Computed values

## α-cristobalite SiO2(101) bearing 2.4 OSiMe3 groups and 2.4 OH groups per nm², reaction O-H* + WF6 → O-WF5* + HF (first ligand exchange), 1.63 nm² cell
r²SCAN+rVV10 results
top of the slab's occupied states referenced to vacuum before the step: -6.86 eV
E_LUMO of the slab vs. vacuum (before the step): -0.95 eV
out-of-plane dipole moment change per cell from the starting surface to the transition state (outward positive): -0.30 e Å